B2 VRu in Pm-3m / r2SCAN meta-GGA / density of states within about 0.2 eV of the Fermi level: 1.487 states/eV per atom / mean Fermi velocity: 3.236 10⁵ m/s
CrVS4 in P-6m2, +0.75% biaxial strain in the (0001) plane / LDA (VWN) / density of states within about 0.2 eV of the Fermi level: 0.510 states/eV per atom / largest spin moment on one atom: 0.000 μB